Simulation summary

Calculations on LaRhGa₃ intermetallic (I4mm) with r²SCAN yield a ΔE_f of -0.8 eV per atom.

Calculations on SrBi₃Fe₃TiO₁₂ (R3) with r²SCAN+U yield a ΔE_f of -2.0 eV per atom.

With r²SCAN, we obtain for Sr₄AgN (strontium silver nitride) (P2₁/c) a ΔE_f of -0.3 eV per atom.

Calculations on Ca(VO)2(PO4)2·4H2O (P1) with r²SCAN+U yield a ΔE_f of -2.0 eV per atom.